Task: estimate the DFT (PBE) result for Ti₂CoNiSi₂ in #11.
Answer: density ρ 5.681 g/cm^3, mean NN distance 2.391 Å, unit cell dimension a 6.142 Å, cell parameter along the b axis 3.676 Å, unit-cell parameter c 6.979 Å and conventional unit-cell parameter β 90.67 degrees

Task: estimate the PET-OMat-S (machine-learned potential) result for Hf3Ti3Al6C10 in P-3m1.
Answer: bulk modulus 196 GPa